LDA on rescaled PBEsol geometries gives the [11-2]-oriented open step edge on the (111) face of nickel disilicide (fluorite structure, unreconstructed, full Si-Ni-Si trilayer termination, stoichiometric single-layer step on vicinal (375), terrace width 9.5 Å, second most stable edge in PBEsol at midpoint chemical potentials, lowest-coordinated edge atom 5-fold Si) (remark: such dipoles came out smaller than the few measured ones) a step-induced dipole moment μ per edge repeat (μ > 0 lowers the work function) of -0.482 D. RPBE on rescaled PBEsol geometries gives the [011] step on the (100) surface of nickel (Fm-3m) (vicinal model: unreconstructed (11 -1 1), single-height steps, terrace width = 13.5 Å) (remark: such dipoles came out smaller than the few measured ones) a step-induced dipole moment μ per edge repeat (μ > 0 lowers the work function) of 0.071 D.